Computed values

Experiment gives BP (F-43m) a density of 2.9 g/cm³.
Q: What does PBE give for wurtzite BP?
A: The a is 3.200 Å, the c is 5.306 Å, the crystal density is 2.950 g/cm^3, the nearest-neighbor distance averaged over all atoms is 1.964 Å and the avg. distance from B to its 4 NNs is 1.970 Å.

Q: What does PBEsol give for ordered MgSn0.25Si0.75N2 [P-4, tetragonal]?
A: The a is 4.659 Å and the c is 8.401 Å.

Task: estimate the PBE result for ordered Sc0.8In0.2N [C2/m, monoclinic].
Answer: a 10.66 Å, unit-cell parameter b 3.230 Å, c 7.884 Å, crystal density 5.115 g/cm^3, nearest-neighbor distance averaged over all atoms 2.233 Å and avg. distance from In to its 6 NNs 2.338 Å

Task: estimate the PBEsol result for an oxygen-on-nitrogen substitution in Fe4N [Pm-3m, cubic] (12.5% O).
Answer: a 3.728 Å, average nearest-neighbor distance at the 6-coordinate dopant site 1.889 Å and volume change per atom 2.308 %